Computed values

crystal, space group, system, functional, remark, result
the reaction cyclo[C(CH2CH3)CH2CH2CH2CH2]* → cyclo[C(CH2CH3)CH2CH2CH2CH]* + H* on Al/Ni-terminated NiAl(110), -, -, rev-vdW-DF2, not checked against measurements, reaction energy with each species adsorbed separately -0.40 eV
Pca21-phase Hf0.5Zr0.5O2 doped with 6.25% Y and 6.25% Ga (cation-site basis) and containing 3.12% compensating O vacancies (O-site basis), -, "0 GPa, Hf14Zr14Y2Ga2O62 quasirandom supercell, single configuration", r²SCAN+rVV10, -, cell volume normalized per cation site 33.73 Å³; mean anion polar displacement (fluorite reference) 0.247 angstrom
peroxide center from intrinsic hole trapping (q = +2) in amorphous indium-gallium-zinc oxide with a metal atom ratio of 1:3:6, -, "Fermi level at the conduction band minimum, against the perfect film", r²SCAN, "a learned potential made the glass; not checked against measurements, and a related check on crystals missed", standard deviation over sites at the top of the valence band of the formation energy (charge +2) 0.42 eV
"H-covered Si(001)-(2×1) with rebonded SB step edges, apart from the reacting sites", -, "reaction SiHCl3(g) → SiHCl2* + Cl* (dissociative adsorption) at the two atoms of the upper terrace's last dimer (bare Si and bare Si), surface cell area 4.73 nm²", r²SCAN+rVV10, a bare dimer is flat rather than buckled in some state, Si-Si bond length of the newly formed bond in the product 2.33 angstrom; formed Cl-Si bond length in the final state (FS) 2.08 angstrom
cubic niobium metal, "Im-3m, cubic", point defect C_i, LAK + defect scattering theory, -, specific residual resistivity (dilute limit) 5.85 μΩ cm per at.%
antipolar orthorhombic (Pbca) ZrO2 with Gd on 6.25% of the cation sites and compensating vacancies on 1.56% of the O sites, -, "clamped to the polar phase's (001) plane at +3% biaxial strain, in its own lowest orientation, one quasi-random Zr30Gd2O63 cell", r²SCAN+rVV10, not checked against measurements, relative energy (polar Pca2_1 film = 0) -23.9 meV per formula unit
sinoite (disilicon dinitride oxide), -, "point defect C_N, global-minimum configuration found for each charge state", HSE06, the supercell may bias an open shell's anisotropy; not checked against measurements, "slope of the defect formation energy versus biaxial strain in the (001) plane (tensile positive) for charge state 0 -57 meV/%; strain derivative of the defect formation energy under uniaxial tension along [100], charge state 0 -8 meV/%"
a-GaZnO (Ga:Zn = 1:2), -, "Zn atom (bonded to 5 O at 1.88 to 2.42 Å), pristine structure from quench run 1", LAK on r²SCAN geometries, such values missed their lab check; a learned potential made the glass, QCC C_Q for Zn-67 -32.7 MHz